Simulation summary

At the optB88-vdW//rev-vdW-DF2 level, the dissociation of adsorbed Ni(CH2CHCH2)2 into adsorbed Ni(CH2CHCH2) and CH2CHCH2 on Si-terminated NiSi2(111) with 15.6 preadsorbed Ni atoms per nm² (in-plane cell area 1.15 nm²) (remark: the same calculation in rev-vdW-DF2 missed its lab check on clean surfaces' barriers; an earlier saddle may be higher; it binds differently on the clean surface; the top lies below the separated reactants or products) shows a change in apparent activation energy relative to the clean surface, both measured from the gas phase of 0.46 eV.

At the RPBE on rescaled r²SCAN geometries level, an unsupported 0.55-nm-thick nanosheet with (001) faces, made of HfSi2 (hafnium disilicide) (Cmcm) (3-layer slab) (remark: not checked against measurements) shows an energy per atom relative to the bulk crystal at 0 K of 0.560 eV per atom and an excess energy normalized by the nominal surface area at 0 K of 1.48 J/m^2.

According to HSE06 on r²SCAN+rVV10 geometries, zb-ZnO:Al with Al on 8.33% of cation sites and compensating cation vacancies on 4.17% (cell and ions relaxed to zero stress, single Zn42Al4O48 SQS cell) (remark: this method missed its lab check) has a theoretical band gap (counting any defect levels) of 2.3 eV.

According to HSE06 hybrid DFT, an C atom in an interstitial position near the boundary between nitrided SiO2 and 4H-SiC polar faces (0.6 Å into the amorphous SiO2 from interface 2, the C face, (000-1), of 4H-SiC against nitrided SiO2, bonded to 2 C at charge +2, bonded to 1 C + 3 Si at charge -2) (remark: one site in one model; the defect moves or rebonds away from this site; this method missed its lab check) has an isotropic C-13 hyperfine parameter of the atom with the largest spin population, charge +1 of 105.5 MHz.

According to LAK on r²SCAN geometries, Si-doped BP (F-43m, 3.12% of B sites substituted, 1.3×10²¹ cm⁻³) (regularly spaced neutral dopants, constrained to the pristine r2SCAN cell, no SO coupling) (remark: not checked against measurements) has a penetration of the Fermi level into the conduction band of 0.290 eV.

At the HSE06 on r²SCAN geometries level, an O atom (bonded to 4 In; 2.61 Å from the defect) at an O vacancy holding one H (charge -1; as H on metal; the missing O was bonded to 3 In; nearest metals In at 1.7 Å, In at 1.9 Å, In at 2.3 Å, Zn at 3.0 Å and In at 3.8 Å) in amorphous In-Zn oxide (In:Zn = 5:1) (remark: such values missed their lab check; a learned potential made the glass; it may ionize in a larger cell; metals trap two of the electrons, and in HSE06 such forms are almost never as stable as charge +1) shows a ¹⁷O quadrupole coupling C_Q (eQV_zz/h) of 2.43 MHz.

According to PBE0-D3(BJ) on r²SCAN+rVV10 geometries, one N2 molecule in glassy GeSe2 (at one cell's bottleneck, in a ring of 10 Ge and 10 Se atoms, centred 2.47 Å from the nearest atom of the undisturbed glass, closest contact N to Se 2.96 Å) (remark: not checked against measurements; a learned potential made the glass; the top is approximate, as no saddle converged) has an activation energy of permeability (peak of the lowest-barrier path across the glass, gas-phase reference) of 0.43 eV and a diffusion barrier (highest point on the lowest-barrier path through the glass, relative to the lowest-energy site) of 0.66 eV.

According to HSE06 hybrid DFT, P on C's site next to Ti on Si's site in 4H-SiC (P63mc) (4H polytype, charge 0, spin 1/2, on the quasi-cubic site of C and the quasi-cubic site of Si, about Cs symmetry, nucleus: Si with 4 C at 1.83 to 1.90 Å, 3.23 Å from the atom with the most spin, mean of 2 alike) (remark: not fully relaxed; the isotropic part lacks core polarization) has an isotropic hyperfine interaction with the ²⁹Si nucleus of -14.6 MHz and an axial component b of the ²⁹Si hyperfine tensor (A∥ = a + 2b) of -1.04 MHz.